First-principles data

## AlGa$_4$InN$_6$ [No. 156]
mBEEF results
computed E$_g$ (direct): 1.453 eV

## Ba2OBrI [C2/m, no. 12], same cell size and shape as Sr2OBrI
HSE06 results
computed E$_g$ (direct): 4.340 eV

## ThCdAg$_2$Te$_4$ [No. 10]
HSE06 results
computed E$_g$ (direct): 1.325 eV

## RbO$_2$Cl [No. 63], +1% isotropic strain within the (001) plane
PBEsol results
computed E$_g$ (direct): 2.843 eV

## CsKCd2As2 [P4mm], on the lattice of RbKCd2As2
PBEsol results
computed E$_g$ (direct): 0.400 eV

## MoW$_3$Se$_4$Te$_4$ [No. 25]
HSE06 results
computed E$_g$ (direct): 1.352 eV

## Na$_2$TeO$_4$ [No. 139]
LDA results
computed E$_g$ (direct): 2.014 eV

## HfNa$_2$Rb$_2$Te$_4$ [No. 21]
evGW0@r2SCAN results
computed E$_g$ (direct): 3.827 eV